Simulation summary

Calculations on the reaction [C5H7O2]* + HfCp2Me2 → Me* + [C5H7O2]Hf(C5H5)2Me* (HfCp2Me2 = bis(cyclopentadienyl)dimethylhafnium) at a full inhibitor layer of acetylacetone (enol) (bound by Hacac + OH* → C5H7O2* + H2O; 3.3 per nm²), less one molecule per cell, on amorphous HfO2 with 6.7 OH per nm² (1.19 nm² cell, gas at 10 Pa) with transition-state theory on HSE06-D3(BJ)//r2SCAN+rVV10 (remark: not checked against measurements; a product has no bond to the surface, and might desorb; an unconfirmed saddle; one patch of a glass that a learned potential made; the product can fall back, so it assumes a further step that takes 1 s; with estimated vibrations) yield a log10 of the net rate per site in s⁻¹ at 150 °C, ignoring competing reactions of -14.5, a log10 of the net rate per site in s⁻¹ at 250 °C, ignoring competing reactions of -14.7 and a log10 of the net rate per site in s⁻¹ at 350 °C, ignoring competing reactions of -14.9.
With vdW-DF2, we obtain for CF3COOH over W(110) half covered by a (2×1) O adlayer in threefold hollows (non-dissociative adsorption, θ = 0.88 nm⁻²) a length of the shortest adsorbate-to-surface C-W bond of 2.27 angstrom.